DFT results

Within HISS, a pair made of an As substitutional and interstitial N in Si-I (net spin 1 μB at charge +1 and 0 μB at charge 0) (remark: one charge is never the lowest (negative U)) is found to have a ΔQ in the one-dimensional configuration coordinate diagram (+1/0) of 2.58 amu^½ Å and a peak atomic displacement for the +1/0 charge-state pair of 0.19 Å.
Li on Al's site in wurtzite AlN (P63mc) (net spin 3 μB at charge +1 and 2 μB at charge 0, in a metastable form at charge 0) was studied in DFT-HSE06 (remark: the spin is unsure), where its ΔQ in the one-dimensional configuration coordinate diagram (+1/0) equals 1.26 amu^½ Å and its peak atomic displacement for the +1/0 charge-state pair equals 0.19 Å.
Within HISS, an O self-interstitial in o-HfO2 (Pca21) (net spin 0 μB at charge +2 and 1 μB at charge +1, in a metastable form at charge +1) (remark: one charge is never the lowest (negative U)) is found to have a ΔQ in the one-dimensional configuration coordinate diagram (+2/+1) of 3.90 amu^½ Å and a peak atomic displacement for the +2/+1 charge-state pair of 0.36 Å.
Within DD-r2SCAN, a pair made of antisite C on the Si sublattice and P on the Si site in 4H-SiC (on the quasi-cubic site of Si and the quasi-cubic site of Si, net spin 1 μB at charge 0 and 0 μB at charge -1) (remark: one charge is never the lowest (negative U)) is found to have a ΔQ in the one-dimensional configuration coordinate diagram (0/-1) of 1.28 amu^½ Å and a peak atomic displacement for the 0/-1 charge-state pair of 0.30 Å.